Computed values

SCAN predicts that beta-TeO₃ has a median energy of optical transitions of 8.708 eV.
AK13 gives Cu4Zn2SnGeSe8 [Amm2] a median energy of optical transitions of 3.631 eV.
DFT-HSE06 predicts that ZrSrO₃ [Pnma] has a median energy of optical transitions of 10.15 eV.
TM gives BiCa₄Te₂Br [Cccm] a median energy of optical transitions of 4.088 eV.
DFT-PBEsol predicts that cubic SnBaO₃ [Pm3̄m] has a median energy of optical transitions of 8.082 eV.
DFT-r2SCAN predicts that PbSr₄O₆ [R3̄c] has a median energy of optical transitions of 8.140 eV.
SCAN gives W₂InScO₈ [P3̄m1] a median energy of optical transitions of 7.234 eV.
DFT-PBEsol gives ZnSe [P4₂/mnm] a median energy of optical transitions of 5.133 eV.
DFT-r2SCAN predicts that InCd₂NaS₄ [I4̄2m] has a median energy of optical transitions of 6.224 eV.
SCAN+rVV10 gives AgLaS₂O₈ [P3̄m1] a median energy of optical transitions of 11.44 eV.
DFT-PBEsol predicts that MgSO₄ [I4̄] has a median energy of optical transitions of 12.34 eV.
sX-LDA predicts that PdSiS₃ [C2/m] has a median energy of optical transitions of 6.199 eV.
DFT-r2SCAN predicts that Li4Cl3Br [Pm-3m] has a median energy of optical transitions of 10.57 eV.
DFT-r2SCAN gives β-cristobalite-type GeO₂ [I4̄2d] a median energy of optical transitions of 10.94 eV.
DFT-r2SCAN gives In6TeO12 [R-3] a median energy of optical transitions of 9.057 eV.
r²SCANh predicts that MgAs₂P₂ [P2₁/c] has a median energy of optical transitions of 4.924 eV.